Crystal	Symmetry	Theory	Result
TlNpVBr6	P-31c	r2SCAN+U+rVV10	hole effective mass in the ab plane 47 m_e
monoclinic C11H13BrN2O	P2_1	r2SCAN+rVV10	hole effective mass at 25° from the normal to the bc plane 12 m_e; mh* along b 31 m_e
monoclinic NaNH3I	P2_1/m	r2SCAN+rVV10	hole effective mass mh* at 21° to the [10−1] axis 0.74 m_e; mh* along b 2.6 m_e; hole effective mass mh* at 5° to the [101] axis 3.0 m_e
BaBe2Ge2O7	Pmn21	DFT-r2SCAN	c-axis hole effective mass 3.6 m_e; effective mass of holes in the a direction 7.0 m_e; mh* along b 18 m_e